A Sr-for-Zr substitution adjacent to a H interstitial defect in monoclinic zirconium oxide (P2_1/c, no. 14) was studied in DFT-r2SCAN, where its metastable acceptor level (0/-) above Ev equals 0.29 eV and its metastable triple acceptor level (2-/3-) above Ev equals 2.75 eV.
S on O's site next to Sn on Hf's site in monoclinic HfO2 (P21/c) was studied in DFT-r2SCAN (remark: the host may rearrange around S_O–Sn_Hf(+6); S_O–Sn_Hf(+6) may not be converged; a level of S_O–Sn_Hf may be missing), where its metastable transition level (6+/5+) above Ev equals 0.65 eV.